Calculated properties

Task: estimate the GAM result for chalcopyrite zinc tin antimonide (+1.5% (110) biaxial strain, out-of-plane dimension fixed).
Answer: lowest Γ-point phonon frequency excluding acoustic modes (imaginary reported as negative) 50.62 cm⁻¹

Task: estimate the PBEsol result for ordered Mg0.75Zn0.25Se (Amm2, No. 38) (+2% (010) biaxial strain, out-of-plane dimension fixed).
Answer: lowest Γ-point phonon frequency excluding acoustic modes (imaginary reported as negative) 31.23 cm⁻¹, direction-averaged optical dielectric constant 5.099 and orientationally averaged refractive index in the long-wavelength limit 2.258

Q: What does r²SCAN give for ordered AlAs0.4P0.6 (R3m, No. 160)?
A: The lowest Γ-point phonon frequency excluding acoustic modes (imaginary reported as negative) is 64.31 cm⁻¹.

Task: estimate the PBEsol result for ordered Mg0.5Zn0.5SiSb1.5P0.5 (P1, No. 1) (ε = +1.6% along [001], all other strain components zero).
Answer: lowest Γ-point phonon frequency excluding acoustic modes (imaginary reported as negative) 54.14 cm⁻¹